Calculated properties

α-cristobalite SiO2(101) with 4.9 single silanols per nm², O atom (in C2H8NOSi; bonded to H and Si; accepting an H bond from O, donating an H bond to O) of the adsorbed product of the step O-SiH(NMe2)2* + H2O → O-SiH(NMe2)(OH)* + HNMe2 (earlier: SiH(NMe2)3 binds at O-H and loses NMe2 as HNMe2), coverage 0.61 per nm²; r2SCAN ΔSCF on r2SCAN+rVV10 geometries (remark: its lab check passed, but had no case like this; the product may have lower forms); O 1s binding energy (referenced to the vacuum level of the adsorbate-free surface, calibrated to one measured line): 538.36 eV; binding energy offset of the oxygen 1s photoemission peak from the substrate's own peak: 0.39 eV; O 1s CLS in the initial-state approximation, relative to the substrate peak: 0.01 eV; final-state (screening) contribution to the O 1s binding energy shift from the substrate line: 0.38 eV
reaction 2 Ru(CO)5(g) + 3 SiH4(g) → Ru2Si3(s) + 10 CO(g) + 6 H2(g); optB88-vdW//rev-vdW-DF2 (remark: this method missed its lab check, putting depositions too far uphill); electronic reaction energy ΔEr: 3.54 eV; thermodynamic driving force as ΔG of reaction at 200 °C, each gas at 1 bar: -3.83 eV; thermodynamic driving force as ΔG of reaction at 300 °C, each gas at 1 bar: -5.22 eV; thermodynamic driving force as ΔG of reaction at 400 °C, each gas at 1 bar: -6.61 eV
polar orthorhombic (Pca21) HfO2 with Nd on 6.25% of the cation sites and compensating vacancies on 1.56% of the O sites, stress-free, one quasi-random Hf30Nd2O63 cell, uniform polarization reversal through the tetragonal structure; r2SCAN+rVV10 (remark: this method missed its lab check; the tetragonal structure is distorted; real films switch at far lower fields); homogeneous-switching coercive field from the path's steepest slope, forward: 18.9 MV/cm; homogeneous-switching coercive field from the path's steepest slope, backward: 13.9 MV/cm
the reaction AlH2(acac)* → AlH2* + acac* on Cu(111), acac: acetylacetonate; harmonic transition-state theory on RPBE//rev-vdW-DF2 (remark: only an estimate, as no saddle converged; further bonds break past the saddle); log10 of the forward rate constant in s⁻¹ at 200 °C: -13.2; log10 of the forward rate constant in s⁻¹ at 300 °C: -8.5; log10 of the forward rate constant in s⁻¹ at 400 °C: -5.3; log10 of the site-normalized backward rate constant in s⁻¹ at unit coverages, 300 °C: 9.8; log10 of the reactive sticking coefficient at 300 °C: -24.3
thermal ALD of RuSi on Ru/Si-terminated CsCl-type RuSi(110) from [RuCl2(CO)3]2, then SiH4, doses: 10 Pa for 2 s then 100 Pa for 10 s, with 5 s purges; a mean-field microkinetic model on r2SCAN+rVV10//rev-vdW-DF2 (worse than guessing on published processes) (remark: this model missed its lab check; growth from the precursor alone may be false; the model has no sink for the precursor's carbon, so any that stays limits growth; some by-products' volatility is assumed; no growth of RuSi, with solid SiC favoured; that may be false, as this functional puts deposition too far uphill); net growth per cycle (GPC) of Ru at 100 °C: 0.15 atoms/nm²; net growth per cycle (GPC) of Si at 100 °C: 0.22 atoms/nm²
hydrogenated amorphous carbon (a-C:H) with 36% H (modelled as C96H54), one He atom, at one cell's bottleneck, in a ring of 21 C atoms, centred 1.48 Å from the nearest atom of the undisturbed glass, closest contact He to H 1.77 Å, at the transition state; r2SCAN+rVV10 (remark: the glass is a bond-switching model); helium partial charge from Bader analysis: -0.03 e; max. atomic displ. (host atoms): 0.36 Å; E_strain (glass): 0.12 eV
InSb-I, substitutional Ni impurity at the In site; r2SCAN+rVV10; net atomic charge of Ni from Bader analysis, defect charge state 0: -0.02 e; net atomic charge of Ni from Bader analysis, defect charge state -1: 0.03 e
formation of neutral [Zn(NO3)(OH)(H2O)3] plus H2O and H⁺ from the [Zn(NO3)(H2O)5]⁺ cation in water, ligand, in any protonation state: nitrate; r2SCAN-D4/SMD//B3LYP-D4 with no outer waters and a literature proton hydration energy (remark: the same calculation in ωB97M-V/SMD missed its lab check; the method's mean absolute error on like measurements is 4.0 log units); acid dissociation exponent at 25 °C: 8.4
C15 ZrZn2 [Fd-3m]; rev-vdW-DF2 (remark: not checked against measurements); harmonic formation enthalpy at 298 K: -0.303 eV per atom
free pair of neutral lanthanum and lutetium atoms, lowest electronic state found, relative to the separate atoms; scalar-relativistic PBE0 (remark: not checked against measurements); interaction energy at a separation of 2.6 Å: -1.422 eV
amorphous HfO2 with 6.7 OH per nm², reaction [C4H9O3P]H* + Hf(OtBu)4 → [C4H9O3P]Hf(OtBu)3* + tBuOH (Hf(OtBu)4 = tetrakis(tert-butoxo)hafnium) at a full inhibitor layer of butylphosphonic acid (bound by BuPO3H2 + OH* → PC4H10O3* + H2O; 3.3 per nm²), less one molecule per cell,, 1.19 nm² cell, gas at 10 Pa; transition-state theory on HSE06-D3(BJ)//r2SCAN+rVV10 (remark: not checked against measurements; one patch of a glass that a learned potential made; with estimated vibrations); log10 of the reactive uptake coefficient at 250 °C: -6.3
the reaction BH2OH* → BHOH* + H* on Mo(111); RPBE//rev-vdW-DF2; transition-state energy relative to the adsorbed reactant: 0.10 eV; apparent activation energy relative to the gas-phase reactant: -1.05 eV
melt-quenched amorphous InGaZnO4 (quench rate 3 K/ps), O atom (neighbours Ga at 1.78 Å (which has 4 O), Zn at 1.98 Å (4 O), In at 2.08 Å (6 O); 3.25 Å from the defect) at an O vacancy holding one H (charge -1; as H on metal; the missing O was bonded to 2 Ga and 2 Zn; nearest metals Zn at 1.3 Å, Zn at 1.6 Å, Ga at 2.3 Å, In at 2.8 Å and Ga at 3.2 Å); HSE06 on r2SCAN geometries (remark: such values missed their lab check; a learned potential made the glass; it may ionize in a larger cell; metals trap two of the electrons, and in HSE06 such forms are almost never as stable as charge +1); ¹⁷O NMR quadrupolar coupling parameter C_Q: 5.01 MHz; EFG tensor asymmetry: 0.49
gaseous ZrF4(OMe2), name: (dimethyl ether)tetrafluorozirconium; PBE0-D3(BJ)//ωB97X-D3(BJ) (remark: not checked against measurements; the ion is at best metastable); first VDE of the corresponding monoanion: 1.12 eV
an isolated pair of neutral As and Y atoms, lowest electronic state found, spin-unrestricted; scalar-relativistic MP2 (remark: less sure, as one determinant describes the pair poorly; unlike r2SCAN's); N↑ − N↓ at 1.4 Å separation: 0.00
amorphous oxide with a metal composition of In:Ga:Zn = 2:1:1, O atom (bonded to 1 In, 1 Ga and 1 Zn; 2.88 Å from the defect) at an O vacancy (charge 0; the missing O was bonded to 2 In and 1 Ga; nearest metals Ga at 1.6 Å, In at 1.7 Å, In at 2.2 Å, Zn at 3.8 Å and In at 3.9 Å); DFT-r2SCAN (remark: not checked against measurements; a learned potential made the glass; with the core hole its sign may differ); initial-state ΔBE(O 1s) vs. the O mean in the defect-free film: -0.01 eV; initial-state O 1s core-level shift (CLS) from the same atom's binding energy in the pristine structure: 0.09 eV
bare CoSi2(111), ending in a Si-Co-Si trilayer, surface Si atom (bonded to 3 Co and 2 Si, and to C of the adsorbate; 1.4 Å below the adsorbate-free surface's top heavy atom) beside reacted CF (split into C (on Si) and F (on Si)), coverage 0.91 per nm²; r2SCAN+rVV10 (remark: other products may be lower); minimum Si–Co bond length: 2.28 Å; largest bond length d(Si–Co): 2.31 Å; d(Si–Si): 2.55 Å; Si–C bond length to the adsorbate: 2.00 Å
Cu adatom on free-standing 1H-WS2 monolayer with a WS_6 vacancy, one W removed with all six nearest S, at its deepest site; r2SCAN+rVV10; d⊥ from the sheet mid-plane: 0.00 Å; Cu Bader charge: -0.06 e; Hirshfeld spin population of Cu, N↑ − N↓: 0.24 μ_B; total spin magnetic moment: 5 μ_B; nearest-neighbor Cu–W distance: 2.99 Å
the gas-phase dissociation Sn(NEtMe)2⁺ → Sn(NEtMe)⁺ + NEtMe; ωB97M-V//ωB97X-D3(BJ) (remark: not checked against measurements); dissociation energy at 0 K: 1.64 eV
AlNi [Pm-3m, #221], substitutional Ni on the Al sublattice at an anti-phase boundary on (112), with a shift of 1/2[11-1]; PBEsol on r2SCAN geometries (remark: not checked against measurements); E_seg at the site nearest the fault plane, negative for binding: -0.553 eV
polar o-Hf0.5Zr0.5O2 with 3.12% of the cations replaced by Ca and 1.56% of the O sites left vacant as compensation, (111) film at -1% biaxial strain, one quasi-random Zr16Hf15CaO63 cell; r2SCAN+rVV10; effective coordination number (ECN) of Ca: 5.9; mean Ca bond length: 2.289 Å; effective coordination number (ECN) of Hf: 6.7; mean Hf bond length: 2.122 Å; effective coordination number (ECN) of Zr: 6.7; mean Zr bond length: 2.137 Å
scission of SiClCH2CHCH2* into SiCH2CHCH2* and Cl* on the (011) face of IrSi terminated by Si (axes b < a < c); harmonic transition-state theory on rev-vdW-DF2 (remark: this method missed its lab check on barriers; the saddle has no imaginary mode on a rigid slab); log10 of the forward rate constant in s⁻¹ at 200 °C: 7.9; log10 of the forward rate constant in s⁻¹ at 300 °C: 8.7; log10 of the forward rate constant in s⁻¹ at 400 °C: 9.2; log10 of the site-normalized backward rate constant in s⁻¹ at unit coverages, 300 °C: 8.5
InH + O⁻ channel of DEA to gaseous In(O)H; PBE0-D3(BJ)//ωB97X-D3(BJ) (remark: not checked against measurements); 0 K thermochemical threshold energy: 1.88 eV
Cl on O's site in amorphous In-Zn oxide (In:Zn = 2:1), at an O site originally bonded to Zn at 1.96 Å, Zn at 2.04 Å, In at 2.13 Å, In at 2.20 Å, Fermi level at the conduction band minimum, against ½Cl2 and ½O2; HSE06 (relaxed in HSE06) (remark: a learned potential made the glass; not checked against measurements; one site in one model); energy required to form the defect in charge state +1: 1.50 eV
H-terminated Si0.5Ge0.5(100)-(2×1) (one H per dimer atom), O atom (bonded to 2 Si of the surface) of reacted O3 (split into O (on Si) and O2 (on Ge and Si)), coverage 0.82 per nm²; HSE06 ΔSCF on r2SCAN+rVV10 geometries (remark: one random arrangement of the alloy; other products may be lower); O 1s binding energy (referenced to the vacuum level of the adsorbate-free surface, calibrated to one measured line): 535.87 eV
a Si vacancy near the interface of SiO2 on 4H-SiC(11-20), 0.7 Å into the 4H-SiC from interface 2, at a site bonded to 3 C + 1 O, Fermi level at the VBM of 4H-SiC, against Si; DFT-HSE06 (remark: one site in one model; the defect moves or rebonds away from this site; includes a wider rearrangement of the stack; probably a metastable form; not checked against measurements); formation energy of the -2 charge state: 8.89 eV
monoclinic (P21/c) HfO2 with In on 12.5% of the cation sites and Ta on 12.5% of the cation sites, stress-free, one quasi-random Hf24In4Ta4O64 cell; HSE06 on r2SCAN+rVV10 geometries (remark: not checked against measurements); E − E_Pca2_1: -55.9 meV per formula unit
trimethylsilyl chloride on clean Ir(111), coverage 0.98 per nm², intact; r2SCAN+rVV10 (remark: at best metastable, as a reacted form is lower in r2SCAN+rVV10); energy cost of deforming the surface to its adsorbed geometry: 0.04 eV; adsorbate preparation energy: 0.06 eV; interaction energy between the deformed adsorbate and the deformed surface: -0.86 eV; non-local van der Waals contribution to the adsorption energy: -0.51 eV
amorphous oxide with a metal composition of In:Ga:Zn = 3:1:2, O atom (bonded to 3 In and 1 Zn at 1.97 to 2.32 Å), defect-free, quenched sample 7; DFT-r2SCAN (remark: such values missed their lab check; a learned potential made the glass); ¹⁷O NMR quadrupolar coupling parameter C_Q: -3.87 MHz; EFG tensor asymmetry: 0.32
In-doped layered hexagonal GaN (4.17% of cation sites, layers held flat), stress-free, one quasi-random Ga46In2N48 cell; DFT-r2SCAN (remark: not checked against measurements); lattice parameter a: 3.318 Å; unit-cell parameter c: 4.772 Å
SiClBr2⁺ formation from gas-phase SiHClBr2 (e⁻ + SiHClBr2 → SiClBr2⁺ + H + 2e⁻); r2SCAN-D4//ωB97X-D3(BJ) (remark: not checked against measurements); 0 K thermochemical threshold energy: 11.35 eV
Si3Ge:In (P-4m2, [In] = 7.5×10²⁰ cm⁻³, 2.08% of Si sites), ordered alloy, periodic array of neutral dopants, site beside 2 Si and 2 Ge, at the undoped r2SCAN lattice, site symmetry mm2, no spin-orbit coupling; DFT-r2SCAN (remark: not checked against measurements; another form is close in energy, and other methods may prefer it); Fermi level position below the valence band maximum: 0.241 eV; conduction band minimum relative to the Fermi level: 0.687 eV